Computed values

Crystal & Space group & Case & Functional & Remark & Result & experimental value \\
\hline
GeAs2 & P-421m & no spin & r2SCAN+rVV10 & - & formation energy -0.04 eV per atom & - \\
Sc4FeGa12 & Im-3m, cubic & - & DFT-r2SCAN & - & formation energy -0.48 eV per atom & - \\
BiGeNbSe6 & P-1, triclinic & - & r2SCAN+rVV10 & - & volume 26.1 Å³ per atom & - \\
YCo4Cu & P-6m2 & double counting: fixed, bands: r2scan, kelvin: 600 & r2SCAN+DMFT at 600 K with a fixed double counting, paramagnetic & - & paramagnet's gap by DMFT 0.0 eV; paramagnet's largest lasting local moment along one axis by DMFT 0.46 μB; largest instantaneous local moment along one axis by DMFT 1.50 μB & - \\
Mn3Si & Pm-3n & double counting: fixed, bands: pbesol, kelvin: 600 & PBEsol+DMFT at 600 K with a fixed double counting & - & magnetic ions' share of the states at the poorer edge of the gap by DMFT, taken as 0 if there is no gap or a wide band sets it 0.00 % & - \\
tetragonal nickel chromite & - & - & r2SCAN+U & - & calculated least direct gap 2.02 eV & NiCr2O4 (spinel, Fd-3m): optical gap 1.8 eV (ceramic, 298 K, UV-Vis absorption) \\
HgGeSe & P21/m, monoclinic & - & r2SCAN+rVV10 & - & volume 24.3 Å³ per atom & - \\
TaMnFe2OsGe & Cmc21, orthorhombic & (111) surface & r2SCAN+rVV10 & - & surface energy 2.61 J/m² & - \\
Mg2VO3 & Ibam, orthorhombic & (001) surface & r2SCAN+U & - & surface energy 1.19 J/m² & - \\
CuGaGe2P4 & Pc, monoclinic & NM calculation & r2SCAN+rVV10 & - & volume 19.2 Å³ per atom & - \\
Sr2ReO4 & I4/m, tetragonal & (121) surface & DFT-r2SCAN & - & ionization energy 3.88 eV & - \\
NbVSb4 & Cm, monoclinic & - & DFT-r2SCAN & the magnetic order is undecided & largest atomic moment 0.42 μB; magnetisation 0.00 T; size of the spin polarisation at Fermi level 0.00 %; lead of parallel spins over the best other order -1 meV per magnetic atom & - \\
Ti2Fe3Si & P63/mmc & - & DFT-PBEsol & - & calculated band gap 0.00 eV & - \\
SnGe2Sb & P-3m1 & - & r2SCAN+rVV10 & - & volume 25.8 Å³ per atom & - \\
Co2NbSi & I4/mmm, tetragonal & - & DFT-r2SCAN & - & density 7.83 g/cm³; energy above competing phases 201 meV/atom; cohesive energy 5.45 eV/atom; states at Fermi level 0.34 per eV per atom & - \\
Ni3Pt2Cu3 & R-3m & double counting: fixed, bands: pbesol, kelvin: 600 & PBEsol+DMFT at 600 K with a fixed double counting & - & magnetic ions' share of the states at the poorer edge of the gap by DMFT, taken as 0 if there is no gap or a wide band sets it 0.00 % & - \\